Formula	Case	Theory	Remark	Log10 of the reverse rate constant in s⁻¹ (250 °C)	Log10 of the reaction probability per collision (250 °C)
bare W(110)	reaction C6H18NSi2* + H2O → SiMe3(NHSiMe3) + OH* at a full inhibitor layer of hexamethyldisilazane (bound by SiMe3(NHSiMe3) → Si2C6H18N* + ½ H2; 2.0 per nm²), 1.48 nm² cell, gas at 10 Pa	transition-state theory on optB88-vdW//r2SCAN+rVV10	r2SCAN+rVV10 missed its lab check on layers' densities and losses; a higher saddle may lie on the way; some of the layer's molecules broke further as it was packed	1.3	-2.0